compound; symmetry; method; states at Fermi level with spin-orbit coupling [per eV per atom]; cohesive energy with spin-orbit coupling [eV/atom]
CuOsO4; P2/c; r²SCAN; 0.43; 4.81